Calculated properties

[r²SCAN+rVV10] a Si dangling bond (backed by three O) near the interface of SiO2 on the polar faces of 4H-SiC, 4.6 Å into the amorphous SiO2 from interface 1, the Si face, (0001), of 4H-SiC against SiO2, total charge 0, reaction: Si-F + H2O → Si-OH + HF (remark: one path at one site in one model; a higher saddle may be missing; not checked against measurements): forward reaction barrier = 1.51 eV, activation energy of the reverse reaction = 1.09 eV
[LC-ωPBE] a Si dangling bond (backed by two O and one Si) near the interface of SiO2 on Si(110), 1.4 Å into the amorphous SiO2 from interface 1, total charge 0, reaction: Si• + NH3 → Si-NH2 + H (remark: one path at one site in one model; the released atom ends up bonded, not free; an end point may not be fully relaxed; more than one step, with one saddle converged; not checked against measurements): forward reaction barrier = 0.20 eV